CaO6PbZr2 (#123)
functional: GGA-PBE
calculated VBM–CBM gap: 2.84 eV

tetragonal perovskite BaO3Ti, external pressure of 2 GPa
functional: GW (G₀W₀@PBE)
calculated VBM–CBM gap: 3.34 eV
measured: BaO3Ti (P4mm): band gap = 3.1 eV (undoped, approximate)